Q: What does WC give for cadmium germanium diarsenide in Ama2?
A: The DOS near E$_F$ (about ±0.4 eV) is 0.207 states/eV per atom.

Q: What does DFT-LDA give for TaTiNbW$_4$Cr in R$\bar{3}$m (R$\bar{3}$m configuration, 100% heteroatomic pairs)?
A: The DOS near E$_F$ (about ±0.4 eV) is 0.866 states/eV per atom.

Task: estimate the GGA-PBEsol result for PdPtB in Fdd2.
Answer: DOS near E$_F$ (about ±0.4 eV) 0.267 states/eV per atom, Hill-averaged shear modulus G$_H$ 47.35 GPa, aggregate Young's modulus Y (VRH) 132.6 GPa, max. Γ phonon freq. (computed cell) 696.9 cm^-1, energy relative to the Pmn21 ordering -8.237 meV atom⁻¹ and Poisson's ratio ν$_H$ in the Hill approximation 0.401

Q: What does mBEEF give for V2RuIrRh8 in C2/m (+3.6% shear strain between [100] and [010])?
A: The DOS near E$_F$ (about ±0.4 eV) is 0.879 states/eV per atom.

Task: estimate the HSE12s result for Ti$_4$NbW$_3$Cu$_4$ in P$\bar{1}$.
Answer: DOS near E$_F$ (about ±0.4 eV) 0.524 states/eV per atom

Q: What does r²SCAN give for HfFe4Al8 in I4/mmm (at 2.5 GPa)?
A: The DOS near E$_F$ (about ±0.4 eV) is 0.424 states/eV per atom, the spin polarization around the Fermi energy is -23.55 % and the maximum site-projected spin moment is 1.792 Bohr magnetons.

Q: What does r²SCAN give for Pd2AuMg in P42/mmc (+1% uniaxial strain along [110])?
A: The DOS near E$_F$ (about ±0.4 eV) is 0.276 states/eV per atom, the total energy per atom referenced to zero strain is 0.573 meV atom⁻¹ and the longitudinal stress in uniaxial tension (+) or compression (−) is 1.323 GPa.

Task: estimate the r²SCAN result for RhNiSi$_3$Ge in P2$_1$/m (remark: doubtful: the average over energy may be far from the value at the Fermi level itself, and can even change the other way).
Answer: DOS near E$_F$ (about ±0.4 eV) 0.228 states/eV per atom